Computed values

crystal & symmetry & system & theory & remark & ¹⁷⁷Hf Fermi contact hyperfine interaction [MHz] & ¹⁷⁷Hf anisotropic hyperfine parameter b (A∥ = a + 2b) [MHz] \\
\hline
ferroelectric orthorhombic hafnium oxide & - & titanium-hydrogen pair (Ti$_{\mathrm{Hf}}$–H$_{\mathrm{i}}$), charge 0, spin 1/2, about C1 symmetry, nucleus: Hf with 7 O at 2.05 to 2.30 Å, 3.37 Å from the atom with the most spin & r2SCAN on HSE06 geometries & hardly checked against measurements for such a metal; the electron may be partly the host's own; the isotropic part lacks core polarization & 4.38 & 0.17 \\
ordered Hf$_{0.5}$Zr$_{0.5}$O$_2$ & Pc, no. 7 & nitrogen-scandium pair (N$_{\mathrm{O}}$–Sc$_{\mathrm{Hf}}$), polar orthorhombic phase, Hf and Zr in alternate (001) planes, charge +1, spin 1/2, on the O site with 2 Hf and 1 Zr at a mean 2.11 Å, about C1 symmetry, nucleus: Hf with 7 O at 2.08 to 2.29 Å, 3.1 Å from the atom with the most spin & r2SCAN on HSE06 geometries & the isotropic part lacks core polarization & 26.9 & 2.40 \\